Simulation summary

The reaction SiH4(g) + Cl* → SiH3* + HCl(g) (exchange with a surface group; the two bonds swap partners) at a surface Ge atom on Cl-covered Ge(001)-2×1 (2.56 nm² cell) was studied in rev-vdW-DF2//r²SCAN+rVV10 (remark: not checked against measurements), where its adsorption energy before reaction, E(adsorbed) − E(separated) equals -0.10 eV, its energy of the separated products relative to the separated reactants equals 0.15 eV, its reaction energy to the adsorbed product state, referenced to the separated reactants, before desorption equals 0.07 eV and its E_des of the gaseous product equals 0.08 eV. Within transition-state theory on rev-vdW-DF2//r²SCAN+rVV10, the reaction O-H* + Ru(tmm)(CO)3 → O-Ru(CO)3(tmm·H)* (Ru(tmm)(CO)3 = tricarbonyl(trimethylenemethane)ruthenium) at a full inhibitor layer of benzotriazole (bound by benzotriazole + OH* → C6H4N3* + H2O; 2.1 per nm²) on OH-terminated amorphous SiO2 (4.1 OH nm⁻²) (cell footprint 1.45 nm², gas pressure set to 10 Pa) (remark: not checked against measurements; one patch of a glass that a learned potential made; the slab has a lower form; with estimated vibrations) is found to have a log10 of the first-order rate constant for reaction of the adsorbed species, in s⁻¹, at 250 °C of -1.8. Mo in an interstitial position (Mo_i) in monoclinic HfO2 in No. 14 (N↑ − N↓ equivalent to 0 μB at q = +6 and 1 μB at q = +5) was studied in HSE06 (remark: an unsure charge correction; the host also self-traps holes; such energies were too low in their lab check), where its vertical optical transition energy for hole ionization at q = +6 equals 1.23 eV. Within HSE06 on r²SCAN geometries, an In atom (neighbours O at 2.06, 2.09, 2.10, 2.10 and 2.32 Å; nearest metal Zn at 2.85 Å; 2.62 Å from the defect) at interstitial H (charge 0; as H on metal; nearest metals Zn at 2.2 Å, In at 2.5 Å, In at 2.6 Å, In at 2.9 Å and Zn at 3.0 Å) in amorphous In-Zn-O with In:Zn = 1:2 (remark: a learned potential made the glass; the structure isn't a minimum in HSE06; this method's Ga and In couplings were 30 to 70% too small in two measured radicals; the isotropic part lacks core polarization; this form is never the stable one in HSE06) is found to have a ¹¹⁵In isotropic hyperfine coupling constant of -68.5 MHz, a principal value of A(¹¹⁵In) with the smallest magnitude of -67.8 MHz, a second-strongest principal hyperfine coupling to the indium-115 nucleus of -68.4 MHz and a largest-magnitude principal value of the ¹¹⁵In hyperfine tensor of -69.4 MHz.